Compound & Symmetry & System & Functional & Remark & Result \\
\hline
GaAlO$_{3}$ & Cm, #8 & +4.5% uniaxial strain along [100], other dimensions held & SevenNet-l3i5 (machine-learned potential) & - & energy difference ΔE with respect to the unstrained lattice 14.01 meV atom⁻¹; stress along the uniaxial loading direction (positive for tension) 9.295 GPa \\
rock-salt LiCl & Fm-3m & +2% biaxial strain in the (001) plane, other dimensions held & r2SCAN & - & energy difference ΔE with respect to the unstrained lattice 2.757 meV atom⁻¹; average of the two in-plane principal stresses (tension taken as positive) 1.556 GPa \\
TiSiO$_{4}$ & Cmmm, #65 & +1% biaxial strain in the (001) plane & PET-OMat-S (machine-learned potential) & - & energy difference ΔE with respect to the unstrained lattice 2.355 meV atom⁻¹; average of the two in-plane principal stresses (tension taken as positive) 3.988 GPa \\
CsSrBr$_{3}$ & Pnma, #62 & -2.25% uniaxial strain along [010], other dimensions held & PBEsol & - & energy difference ΔE with respect to the unstrained lattice 2.433 meV atom⁻¹; stress along the uniaxial loading direction (positive for tension) -0.792 GPa \\
Mg$_{2}$Cd$_{2}$Se$_{3}$Te & Cm, #8 & -1.2% biaxial strain in the (001) plane & PBE & - & energy difference ΔE with respect to the unstrained lattice 1.478 meV atom⁻¹; average of the two in-plane principal stresses (tension taken as positive) -0.637 GPa \\
Ba$_{3}$ZrTi$_{2}$O$_{9}$ & Pmm2, #25 & -1% uniaxial strain along [001] & rigid-ion Morse (force field) & doubtful & energy difference ΔE with respect to the unstrained lattice 0.990 meV atom⁻¹; stress along the uniaxial loading direction (positive for tension) -2.367 GPa \\
2H-SiC & P6$_{3}$mc, #186 & +1% biaxial strain in the (0001) plane & GFN1-xTB (tight binding) & - & energy difference ΔE with respect to the unstrained lattice 3.396 meV atom⁻¹; average of the two in-plane principal stresses (tension taken as positive) 4.727 GPa \\
GaAlP$_{2}$ & Cm, #8 & -2.25% uniaxial strain along [010] & PBE & - & energy difference ΔE with respect to the unstrained lattice 4.503 meV atom⁻¹; stress along the uniaxial loading direction (positive for tension) -3.021 GPa \\
Ti$_{2}$Ag & I4/mmm, #139 & +3% uniaxial strain along [110] & EAM (force field) & - & energy difference ΔE with respect to the unstrained lattice 2.034 meV atom⁻¹; stress along the uniaxial loading direction (positive for tension) 1.261 GPa \\
SnSiO$_{4}$ & Cmmm, #65 & -0.5% uniaxial strain along [001] & PET-OMat-S (machine-learned potential) & - & energy difference ΔE with respect to the unstrained lattice 0.265 meV atom⁻¹; stress along the uniaxial loading direction (positive for tension) -1.688 GPa \\
Bi$_{2}$Te$_{3}$ & - & freestanding sheet, +3% uniaxial strain along a shortest lattice vector & PET-OMat-S+D3(BJ) (machine-learned potential) & - & energy difference ΔE with respect to the unstrained lattice 3.886 meV atom⁻¹; 2D uniaxial stress σ (positive in tension) 1.220 N/m \\
NbVGa$_{6}$ & C2/m, #12 & +4.5% shear strain between [100] and [010] & MACE-MPA-0 (machine-learned potential) & - & energy difference ΔE with respect to the unstrained lattice 7.616 meV atom⁻¹; τ 3.523 GPa \\
GaAlNP & Pmm2, #25 & +0.5% biaxial strain in the (001) plane & PBE & - & energy difference ΔE with respect to the unstrained lattice 0.372 meV atom⁻¹; average of the two in-plane principal stresses (tension taken as positive) 0.833 GPa \\
rock-salt ScN & Fm$\bar{3}$m, #225 & -3% biaxial strain in the (001) plane & r2SCAN & - & energy difference ΔE with respect to the unstrained lattice 35.65 meV atom⁻¹; average of the two in-plane principal stresses (tension taken as positive) -17.28 GPa \\
In$_{2}$GaAlP$_{4}$ & Cm, #8 & -2% biaxial strain in the (001) plane & r2SCAN & - & energy difference ΔE with respect to the unstrained lattice 8.094 meV atom⁻¹; average of the two in-plane principal stresses (tension taken as positive) -2.878 GPa \\
TiSiC2 & P3m1 & +1.6% biaxial strain in the (11-20) plane, other dimensions held & PBEsol & - & energy difference ΔE with respect to the unstrained lattice 6.472 meV atom⁻¹; average of the two in-plane principal stresses (tension taken as positive) 6.155 GPa \\
zinc-blende InAs & F-43m & -1% biaxial strain in the (001) plane & PBE & - & energy difference ΔE with respect to the unstrained lattice 1.490 meV atom⁻¹; average of the two in-plane principal stresses (tension taken as positive) -0.711 GPa \\
Ti$_{2}$Sn$_{2}$S$_{5}$Se$_{3}$ & Pm, #6 & -2.4% uniaxial strain along [100] & r2SCAN+D3(BJ) & - & energy difference ΔE with respect to the unstrained lattice 3.999 meV atom⁻¹; stress along the uniaxial loading direction (positive for tension) -2.418 GPa \\
HfZrGe2O8 & P422 & +2.4% biaxial strain in the (001) plane, other dimensions held & PET-OMAD-S (machine-learned potential) & - & energy difference ΔE with respect to the unstrained lattice 18.03 meV atom⁻¹; average of the two in-plane principal stresses (tension taken as positive) 11.30 GPa \\
WMoS$_{4}$ & - & freestanding sheet, -1.5% biaxial strain in its plane & Stillinger-Weber (force field) & - & energy difference ΔE with respect to the unstrained lattice 5.978 meV atom⁻¹; average in-plane stress (tensile positive) -2.352 N/m \\
HfCoNiSi$_{2}$ & I$\bar{4}$m2, #119 & -1.2% biaxial strain in the (001) plane & PET-OMat-S (machine-learned potential) & - & energy difference ΔE with respect to the unstrained lattice 2.859 meV atom⁻¹; average of the two in-plane principal stresses (tension taken as positive) -2.877 GPa \\
NbHfPb$_2$O$_6$ & P4/mmm, #123 & (100) in-plane biaxial strain of +1.5% & CHGNet 0.3.0 (machine-learned potential) & - & energy difference ΔE with respect to the unstrained lattice 5.069 meV atom⁻¹; average of the two in-plane principal stresses (tension taken as positive) 3.690 GPa \\
BaSrCa$_{2}$Ti$_{4}$O$_{12}$ & I4/mmm, #139 & +2% biaxial strain in the (001) plane & CHGNet 0.3.0 (machine-learned potential) & - & energy difference ΔE with respect to the unstrained lattice 9.028 meV atom⁻¹; average of the two in-plane principal stresses (tension taken as positive) 5.681 GPa \\
Ti2SO & Imm2 & +1% uniaxial strain along [100] & PBEsol & - & energy difference ΔE with respect to the unstrained lattice 0.957 meV atom⁻¹; stress along the uniaxial loading direction (positive for tension) 2.630 GPa \\